Task: estimate the r²SCAN+rVV10 result for the NiSi2(001)/Pca2_1-HfO2(001)/NiSi2(001) junction in short circuit with Ni termination of both electrodes (8 cation planes thick, fluorite-type NiSi2 strained to fit the film, abrupt single-domain model, polarization counted from cubic fluorite, at the interface that the polarization points away from) (remark: not checked against measurements; the electrode is strained by up to 6.7%).
Answer: number of contacts from film O to electrode Ni, normalized by interface area 7.6 per nm², shortest contact distance between film O and electrode Ni atoms 1.85 Å, mean separation of film O and electrode Ni atoms in contact across the interface 1.86 Å, number of contacts from film Hf to electrode Ni, normalized by interface area 7.6 per nm², shortest contact distance between film Hf and electrode Ni atoms 3.24 Å and mean separation of film Hf and electrode Ni atoms in contact across the interface 3.24 Å